A (0001) film of Cu2Al3 (about 10 Å thick, with Ta for the outermost Al) was studied in DFT-PBEsol, where its magnetic moment per atom equals 0.21 Bohr magnetons per atom.